DFT results

CdInTeSe (space group P4/mmm), under uniaxial strain of +3% in the [110] direction by CHGNet 0.3.0 (machine-learned potential) -> E<sub>strain</sub> -1.631 meV atom⁻¹, σ<sub>uniaxial</sub> (tensile > 0) -0.348 GPa
cadmium mercury sulfide (Cd<sub>2</sub>HgS<sub>3</sub>) (space group P3m1), +2% isotropic strain within the (0001) plane by DFT (LDA) (remark: without LO-TO splitting) -> highest optical phonon frequency at Γ 291 cm^-1